Relaxed structures from a DFT study of atomic I adsorbed on Si-terminated NbSi2(10-12) precovered with 9.8 Si per nm²

They can include metastable forms and reference structures, such as a clean host or a free molecule. Learned potentials proposed many of the starting structures, and made any amorphous part.

A slab (INb27Si75), relaxed in rev-vdW-DF2 with the first 45 atoms held:
103
Lattice="14.3393 0 0 -4.658 10.7008 0 0 0 25" pbc="T T F"
Si 10.837 1.617 6
Si 6.56 2.243 6.037
Si -0.275 5.184 6
Si 9.787 5.81 6.037
Si 2.952 8.751 6
Si -1.325 9.377 6.037
Si 13.782 0.504 6.487
Si 2.67 4.071 6.487
Si 5.897 7.638 6.487
Nb 8.364 0.541 6.881
Si 4.105 1.081 6.863
Nb 11.592 4.108 6.881
Si 7.332 4.648 6.863
Nb 0.479 7.674 6.881
Si 10.559 8.215 6.863
Nb 0.284 2.986 7.313
Nb 3.511 6.553 7.313
Nb 6.738 10.12 7.313
Nb 1.702 0.082 7.744
Nb 4.929 3.648 7.744
Nb 8.156 7.215 7.744
Si 9.119 3.031 7.763
Si -1.993 6.598 7.763
Si 1.234 10.165 7.763
Si 12.238 1.901 8.138
Si 1.126 5.468 8.138
Si 4.353 9.035 8.138
Si 6.803 2.023 8.588
Si 2.526 2.649 8.626
Si 10.03 5.59 8.588
Si 5.753 6.216 8.626
Si -1.082 9.157 8.588
Si 8.981 9.783 8.626
Si 9.748 0.911 9.076
Si -1.364 4.478 9.076
Si 1.863 8.045 9.076
Nb 4.331 0.947 9.47
Si 0.071 1.487 9.451
Nb 7.558 4.514 9.47
Si 3.298 5.054 9.451
Nb 10.785 8.081 9.47
Si 6.525 8.621 9.451
Nb 10.589 3.393 9.901
Nb -0.523 6.96 9.901
Nb 2.704 10.526 9.901
Nb 12.002 0.483 10.348
Si 5.091 3.44 10.324
Si 8.296 7.018 10.312
Si -2.825 10.547 10.313
Nb 0.891 4.064 10.401
Nb 4.108 7.626 10.37
Si 8.219 2.282 10.697
Si 11.43 5.85 10.684
Si 0.302 9.414 10.71
Si 2.792 2.408 11.073
Si 5.997 5.997 11.138
Si 9.239 9.579 11.146
Si 12.871 3.074 11.223
Si 1.719 6.637 11.206
Si 4.936 10.149 11.186
Si 5.755 1.336 11.62
Si 8.938 4.898 11.601
Si -2.113 8.415 11.658
Si 2.488 9.029 12.015
Nb 0.273 1.333 12.106
Si 10.427 1.879 12.109
Nb 3.553 4.914 12.071
Si -0.796 5.484 12.128
Nb 6.785 8.502 12.091
Nb 3.355 0.209 12.37
Nb 9.819 7.375 12.39
Nb 6.488 3.818 12.481
Nb 7.928 0.872 12.925
Nb 11.097 4.476 12.88
Si 12.154 0.312 13.023
Si 4.208 7.39 13.009
Nb 0.111 8.028 12.967
Si 1.814 3.181 13.175
Si 7.429 6.211 13.246
Si 4.255 2.567 13.291
Si -3.552 9.742 13.303
Si 8.942 3.233 13.44
Si 1.269 5.546 13.401
Si 0.958 10.442 13.561
Si 12.853 2.853 13.723
Si -2.278 6.747 13.695
Si 5.321 10.184 13.677
Si 5.182 5.363 14.185
Si 8.447 8.576 14.328
Si 2.48 8.376 14.502
Si 13.921 0.246 14.676
Si 9.351 6.162 14.684
Si 6.057 7.751 14.73
Si -1.457 9.696 14.68
Si 0.417 2.484 15.015
Si 7.201 3.159 14.952
Si 4.118 1.165 15.272
Si 6.645 0.945 15.375
Si 1.09 6.729 15.415
Si -1.137 7.566 15.546
Si 9.73 4.016 15.62
Si 3.751 10.074 15.617
I 4.361 4.84 16.521

A slab (INb27Si75), relaxed in rev-vdW-DF2 with the first 45 atoms held:
103
Lattice="14.3393 0 0 -4.658 10.7008 0 0 0 25" pbc="T T F"
Si 10.837 1.617 6
Si 6.56 2.243 6.037
Si -0.275 5.184 6
Si 9.787 5.81 6.037
Si 2.952 8.751 6
Si -1.325 9.377 6.037
Si 13.782 0.504 6.487
Si 2.67 4.071 6.487
Si 5.897 7.638 6.487
Nb 8.364 0.541 6.881
Si 4.105 1.081 6.863
Nb 11.592 4.108 6.881
Si 7.332 4.648 6.863
Nb 0.479 7.674 6.881
Si 10.559 8.215 6.863
Nb 0.284 2.986 7.313
Nb 3.511 6.553 7.313
Nb 6.738 10.12 7.313
Nb 1.702 0.082 7.744
Nb 4.929 3.648 7.744
Nb 8.156 7.215 7.744
Si 9.119 3.031 7.763
Si -1.993 6.598 7.763
Si 1.234 10.165 7.763
Si 12.238 1.901 8.138
Si 1.126 5.468 8.138
Si 4.353 9.035 8.138
Si 6.803 2.023 8.588
Si 2.526 2.649 8.626
Si 10.03 5.59 8.588
Si 5.753 6.216 8.626
Si -1.082 9.157 8.588
Si 8.981 9.783 8.626
Si 9.748 0.911 9.076
Si -1.364 4.478 9.076
Si 1.863 8.045 9.076
Nb 4.331 0.947 9.47
Si 0.071 1.487 9.451
Nb 7.558 4.514 9.47
Si 3.298 5.054 9.451
Nb 10.785 8.081 9.47
Si 6.525 8.621 9.451
Nb 10.589 3.393 9.901
Nb -0.523 6.96 9.901
Nb 2.704 10.526 9.901
Nb 12.005 0.487 10.333
Si 5.079 3.453 10.314
Si 8.305 7.016 10.313
Nb 4.107 7.628 10.347
Si -2.828 10.549 10.318
Nb 0.893 4.051 10.378
Si 8.229 2.282 10.667
Si 11.437 5.846 10.706
Si 0.283 9.418 10.712
Si 2.773 2.409 11.125
Si 4.957 10.139 11.139
Si 12.861 3.069 11.233
Si 6.003 6.012 11.167
Si 1.722 6.616 11.214
Si 9.235 9.566 11.158
Si 5.742 1.347 11.6
Si 8.937 4.886 11.651
Si -2.147 8.412 11.674
Si 2.47 8.979 11.961
Nb 0.274 1.345 12.1
Si 10.415 1.877 12.109
Si -0.738 5.464 12.149
Nb 6.768 8.508 12.08
Nb 3.588 4.945 12.152
Nb 3.364 0.204 12.373
Nb 6.558 3.769 12.408
Nb 9.776 7.379 12.43
Nb 7.949 0.825 12.789
Nb 11.1 4.451 12.878
Si 12.185 0.33 12.987
Si 4.294 7.454 12.975
Nb 0.079 8.053 12.97
Si 1.587 3.435 13.068
Si 4.218 2.626 13.249
Si 7.451 6.223 13.246
Si -3.572 9.786 13.315
Si 8.843 3.142 13.482
Si 1.368 5.739 13.529
Si 0.957 10.551 13.584
Si -2.293 6.725 13.723
Si 5.355 10.303 13.665
Si 12.841 2.833 13.765
Si 5.26 5.231 14.293
Si 8.315 8.598 14.312
Si 2.511 8.685 14.414
Si 13.911 0.272 14.71
Si -1.497 9.777 14.716
Si 6.019 7.649 14.78
Si 0.462 2.509 14.998
Si 6.764 1.438 15.1
Si 7.012 3.819 15.133
Si 9.877 6.819 15.103
Si 4.16 1.248 15.225
Si 9.368 4.509 15.344
Si 1.196 6.997 15.476
Si -1.101 7.641 15.543
Si 3.768 10.414 15.523
I 10.35 3.301 17.291

A slab (INb27Si75), relaxed in rev-vdW-DF2 with the first 45 atoms held:
103
Lattice="14.3393 0 0 -4.658 10.7008 0 0 0 25" pbc="T T F"
Si 10.837 1.617 6
Si 6.56 2.243 6.037
Si -0.275 5.184 6
Si 9.787 5.81 6.037
Si 2.952 8.751 6
Si -1.325 9.377 6.037
Si 13.782 0.504 6.487
Si 2.67 4.071 6.487
Si 5.897 7.638 6.487
Nb 8.364 0.541 6.881
Si 4.105 1.081 6.863
Nb 11.592 4.108 6.881
Si 7.332 4.648 6.863
Nb 0.479 7.674 6.881
Si 10.559 8.215 6.863
Nb 0.284 2.986 7.313
Nb 3.511 6.553 7.313
Nb 6.738 10.12 7.313
Nb 1.702 0.082 7.744
Nb 4.929 3.648 7.744
Nb 8.156 7.215 7.744
Si 9.119 3.031 7.763
Si -1.993 6.598 7.763
Si 1.234 10.165 7.763
Si 12.238 1.901 8.138
Si 1.126 5.468 8.138
Si 4.353 9.035 8.138
Si 6.803 2.023 8.588
Si 2.526 2.649 8.626
Si 10.03 5.59 8.588
Si 5.753 6.216 8.626
Si -1.082 9.157 8.588
Si 8.981 9.783 8.626
Si 9.748 0.911 9.076
Si -1.364 4.478 9.076
Si 1.863 8.045 9.076
Nb 4.331 0.947 9.47
Si 0.071 1.487 9.451
Nb 7.558 4.514 9.47
Si 3.298 5.054 9.451
Nb 10.785 8.081 9.47
Si 6.525 8.621 9.451
Nb 10.589 3.393 9.901
Nb -0.523 6.96 9.901
Nb 2.704 10.526 9.901
Nb 12.006 0.487 10.341
Si 5.075 3.448 10.311
Si 8.311 7.016 10.323
Si -2.832 10.546 10.321
Nb 0.893 4.057 10.394
Nb 4.107 7.63 10.352
Si 8.225 2.287 10.664
Si 11.422 5.844 10.714
Si 0.29 9.416 10.706
Si 2.776 2.405 11.106
Si 5.997 6.001 11.147
Si 4.945 10.15 11.142
Si 12.861 3.077 11.235
Si 1.73 6.621 11.208
Si 9.234 9.562 11.158
Si 5.739 1.342 11.595
Si 8.939 4.877 11.652
Si -2.136 8.412 11.672
Si 2.484 8.989 11.977
Nb 0.27 1.343 12.11
Si 10.397 1.881 12.106
Nb 6.759 8.511 12.052
Nb 3.593 4.937 12.151
Si -0.766 5.486 12.159
Nb 3.364 0.202 12.37
Nb 6.545 3.77 12.395
Nb 9.761 7.376 12.477
Nb 7.939 0.846 12.79
Nb 11.092 4.453 12.919
Si 12.184 0.312 12.991
Si 4.283 7.444 12.999
Nb 0.102 8.05 12.954
Si 1.69 3.34 13.114
Si 7.382 6.218 13.234
Si 4.237 2.606 13.255
Si -3.547 9.771 13.339
Si 8.854 3.17 13.513
Si 1.336 5.671 13.481
Si 5.335 10.299 13.649
Si 0.97 10.518 13.56
Si 12.847 2.831 13.749
Si -2.27 6.758 13.705
Si 8.281 8.709 14.22
Si 5.291 5.178 14.343
Si 2.483 8.596 14.434
Si 13.941 0.256 14.723
Si -1.466 9.745 14.706
Si 9.535 6.193 14.789
Si 6.04 7.68 14.761
Si 0.441 2.519 15.01
Si 6.715 1.343 15.138
Si 7.064 3.699 15.116
Si 4.146 1.228 15.236
Si 1.161 6.908 15.446
Si -1.105 7.612 15.534
Si 3.734 10.348 15.501
Si 9.559 3.983 15.659
I 9.842 7.446 17.015
